Simulation summary

H adatom on Ir(211) already carrying 3.7 Si atoms/nm² (lateral cell area: 1.09 nm²) was studied in rev-vdW-DF2, where its d(H_ads–Ir_surf), shortest equals 1.78 angstrom.